DFT results

Formula & Space group & System & Functional & Result \\
\hline
Co3GeSnS2 & R-3m & spins ferromagnetic & HSE06 & net magnetic moment 0.14 μB per atom \\
Na3ScF2I4 & I4/mmm & - & PBE & calculated smallest direct gap 2.653 eV \\